crystal & symmetry & functional & result \\
\hline
LiMgAs & No. 216 & DFT (PBEsol) & cell volume per atom 19.5 Å^3/atom \\
Mg$_8$SnGe$_3$ & No. 221 & DFT (PBEsol) & density 3.276 g/cm^3; average distance from each atom to its closest neighbor 2.784 Å; unit-cell parameter a 6.457 Å; mean bond length at the Ge site for 8-fold coordination 2.778 Å; mean bond length at the Sn site for 8-fold coordination 2.851 Å \\